crystal; system; functional; remark; bond-averaged F-Hf ICOHP for added F atoms with Hf coordination number 1 [eV]; mean F-Hf bond order (ICOBI) for added F bonded to 1 Hf
reorganized amorphous HfO2 surface with F after removal of 3.3 O/nm² and addition of 2 F in place of each; cell area 1.20 nm²; r²SCAN+rVV10; "a rebuilt layer, which a real surface needn't reach; from a provisional projection; one patch of a glass that a learned potential made; the slab may be too thin"; -7.30; 0.86